Calculated properties

| formula | space group | system | theory | remark | frequency of the lowest phonon-scattering resonance, sharp or broad, determined from scattering phase shifts [THz] |
|---|---|---|---|---|---|
| ZnInGaO4 | R3m | Fe on Ga's site, ordered model, charge +1, 4 unpaired electrons | r2SCAN + T-matrix | not checked against measurements; the defect's scattering is probably a little low; a charged defect's resonance can depend on the cell's size; leaves out scattering by the defect's spin or reorientation; the change in the bonds probably reaches beyond the atoms calculated; the real, disordered material conducts heat much less well | 5.0 |
| 3C-SiC | - | Cd incorporated on the C sublattice (Cd_C), q = +4 | PBEsol (partly with r2SCAN force constants) + T-matrix | not checked against measurements; the defect's scattering is probably a little low; a charged defect's resonance can depend on the cell's size; from a small supercell, whose images affect the defect strongly | 1.6 |
| diamond (C) | - | Ru at a substitutional site (Ru_C), charge state +1, 1 unpaired electron | r2SCAN + T-matrix | not checked against measurements; leaves out scattering by the defect's spin or reorientation; rough, as its electronic state depends on the k-points; sensitive to a small gap between the defect's levels | 5.7 |
| bixbyite In2O3 | Ia-3 | La on In's site, C2-symmetric In site, charge +2 | PBEsol (partly with r2SCAN force constants) + T-matrix | not checked against measurements; the defect's scattering is probably a little low; a charged defect's resonance can depend on the cell's size; rough, as an atom is too loosely held to be harmonic | 1.4 |